compound; case; theory; remark; result
NH2/NH-terminated β-Si3N4(0001) (6.0 NH2/nm², 6.0 NH/nm²); etch step (*N)2(*NH)SiCl + HF(g) → (*N)(*NH)SiClF + *NH (HF breaking the Si-N back bond (to *N)), 1.50 nm² slab model; rev-vdW-DF2//r2SCAN+rVV10; not checked against measurements; "adsorption energy before reaction (negative if bound) -0.77 eV; reaction energy (from the separated reactants to the product) 0.30 eV; reaction energy (from the separated reactants to the product, at the best site found) -0.07 eV"
non-crystalline Al2O3 with F, in reconstructed form; one impact of a neutral 25 eV Ar atom, incident along the surface normal, impact point 0.1 Å from the centre of the widest gap among the topmost atoms, path 0.39 Å from Al at 1.4 Å below the top and 1.55 Å from O at 0.9 Å below the top, substrate at 0 K, snapshot at maximum force on the projectile; DFT (r2SCAN); "not checked against measurements; one trajectory, not a mean; a learned potential made the glass"; potential energy (relative to the slab at rest and the projectile far away) 13.52 eV